[r²SCAN's bands with HSE06's correction to the gap (without spin-orbit coupling)] cubic SnIrZrLi in F-43m, no. 216, temperature: 300, doping: 20: calculated band gap of the bands used, negative for an overlap = 2.18 eV
[r2SCAN meta-GGA] TiV2BeGe in I4/mmm: bulk modulus = 164 GPa
[r2SCAN meta-GGA] LiAgF3 in P-1: volume = 13.1 Å³ per atom
[GGA-PBE] hexagonal MoV2B6 in P6/mmm, no. 191: formation energy = -0.59 eV per atom
[r2SCAN meta-GGA] beta-ZrSb2: magnetic moment = 0.00 μB per atom
[r2SCAN meta-GGA] tetragonal Pd11Hf8 in P4/mmm, no. 123: magnetic moment = 0.00 μB per atom
[r²SCAN+rVV10] trigonal Hg2PrTlTe4 in P-3m1, no. 164: formation energy = -0.66 eV per atom
[r²SCAN+U] CsCoMoCl6 in F-43m: calculated least direct gap = 2.02 eV
[r²SCAN+rVV10] orthorhombic VCsN2 in Cmce, no. 64: volume = 19.9 Å³ per atom
[HSE06+D3] orthorhombic AlSeI in Pca2_1, no. 29: calculated band gap = 3.83 eV
[r2SCAN meta-GGA] monoclinic ZrYNaS4 in P2/m, no. 10: formation energy = -1.95 eV per atom
[r²SCAN+U+rVV10] monoclinic Mn2CuCl6 in C2/m, no. 12: formation energy = -1.28 eV per atom
[r2SCAN meta-GGA] orthorhombic CuAsF7 in Imma, no. 74: largest atomic moment = 0.75 μB, magnetisation = 0.00 T, lead of parallel spins over the best other order = -27 meV per magnetic atom
[GGA-PBE] cubic YLiTe2 in Fm-3m, no. 225: magnetic moment = 0.00 μB per atom
[r²SCAN+rVV10] monoclinic Cr3LuSe6 in C2/m, no. 12: calculated least direct gap = 1.36 eV
[r2SCAN meta-GGA] hexagonal GaInAu2 in P6_3/mmc, no. 194: bulk modulus = 83 GPa
[HSE06 hybrid DFT] trigonal CdY2Li2Te5 in P3m1, no. 156: magnetic moment = 0.00 μB per atom
[r2SCAN meta-GGA] tetragonal PdNi in P4/nmm, no. 129: magnetic moment = 0.55 μB per atom
[r2SCAN meta-GGA] tetragonal CuMn2KP2 in I4/mmm, no. 139: density = 3.68 g/cm³, cohesive energy = 3.51 eV/atom
[r2SCAN meta-GGA] cubic TlMgLi2 in F-43m, no. 216: magnetic moment = 0.00 μB per atom
[r2SCAN meta-GGA] monoclinic ZrAl2Ba2O7 in C2/c, no. 15: formation energy = -3.37 eV per atom
[r2SCAN meta-GGA] tetragonal CaBa2CsF7 in P4/mbm, no. 127: calculated band gap = 6.88 eV
[r2SCAN meta-GGA] half-Heusler PtGdSb: shear modulus = 49 GPa, Young's modulus = 126 GPa
[GGA-PBE] monoclinic UPa3N6 in P2/m, no. 10: magnetic moment = 0.00 μB per atom
[r²SCAN+rVV10] tetragonal BiNaCl4 in I4_1/a, no. 88: volume = 25.4 Å³ per atom
[r2SCAN meta-GGA] LaCo4B in P6/mmm, no spin: volume = 12.5 Å³ per atom
[r²SCAN+U] monoclinic V5K2O13 in C2, no. 5 (remark: the magnetic order is undecided): magnetic moment = 0.05 μB per atom
[r²SCAN+D4] triclinic (C3H7N)(C2N2S4) in P1, no. 1: volume = 13.6 Å³ per atom
[r²SCAN+U] monoclinic Ni8O9 in C2/m, no. 12 (remark: the magnetic order is undecided): magnetic moment = 0.12 μB per atom
[r2SCAN meta-GGA] cubic PdLi7 in Fm-3m, no. 225: formation energy = -0.09 eV per atom
[r2SCAN meta-GGA] tetragonal SnCdCu2Te4 in I-42m, no. 121: bulk modulus = 49 GPa
[r2SCAN meta-GGA] KPrSiS4 in P21 (remark: 4f moments left out): magnetic moment = 0.00 μB per atom